[r2SCAN+rVV10] ZrSeCl (Pmmn): plasma frequency = 3.87 eV, Fermi-surface rms average of v_F = 5.63 ×10⁵ m/s, product of resistivity and mean free path = 19.8 ×10⁻¹⁶ Ω m², plasma frequency along the direction where it is lowest = 0.89 eV, maximum Drude plasma frequency = 5.85 eV, resistivity × MFP along the best axis = 9.40 ×10⁻¹⁶ Ω m²
[r2SCAN+rVV10] C₆H₄Cl₂O₂S (P2₁/c): electron density-of-states effective mass = 1.6 m_e, effective density of states in the conduction band at 300 K = 5.2e+19 cm^-3, energy difference between the first and second conduction bands = 0.00 eV, valence-band hole effective mass = 7.4 m_e, density-of-states mass m_d* for holes = 13 m_e, effective density of states in the valence band at 300 K = 1.2e+21 cm^-3
[r²SCAN] Ag₂Au₉Zn (P4/mmm): average interband ε₂ between 800 and 2500 nm = 20
[r²SCAN] Mg4Rh2PdAu (R-3m): plasma frequency = 5.26 eV, Fermi-surface rms average of v_F = 9.75 ×10⁵ m/s, product of resistivity and mean free path = 18.3 ×10⁻¹⁶ Ω m², plasma frequency along the direction where it is lowest = 5.23 eV, maximum Drude plasma frequency = 5.28 eV, resistivity × MFP along the best axis = 18.1 ×10⁻¹⁶ Ω m²